Calculations on the F_{i} defect in ruthenium monosilicide (space group Pm-3m) (ground-state site, F neighbors: 1 Si, host Si off-lattice, F source: HF, by-product: H2) with r²SCAN+rVV10 on rescaled r²SCAN geometries (remark: not checked against measurements) yield a solution energy (without zero-point energy) of 5.15 eV and a solution energy (with zero-point energy from r2SCAN) of 5.12 eV. Calculations on interstitial Na in amorphous Ru37Ta37N26 (initial guess: largest voids, structure relaxed, mean across sites) with PBEsol on r²SCAN geometries (remark: not checked against measurements; a learned potential made the glass) yield a solution energy (against bulk Na) of 1.44 eV.